Simulation summary

At the MACE-MPA-0 (machine-learned potential) level, Ni$_{3}$Pd in No. 12 shows a ΔE$_{f}$ of 0.0 eV/atom. At the PET-OMAD-S (machine-learned potential) level, Sr10Ge3Si3 in F222 shows a ΔE$_{f}$ of -0.5 eV/atom. According to DFT (PBE), PbCaFeTaO$_{6}$ in No. 216 (at 6 gigapascals) has an electronic density of states near the Fermi level (within about 0.2 eV) of 0.401 states/eV per atom and a spin polarization near the Fermi level of -100 %. At the hybrid DFT (HSE06) level, K$_{3}$Sb (potassium antimonide) in No. 194 (at 3 gigapascals) shows a computed band gap E$_{g}$ of 1.3 eV. Measurements on K3Sb (hexagonal, P63/mmc) find a band gap of 1.1 eV (n-type photocathode).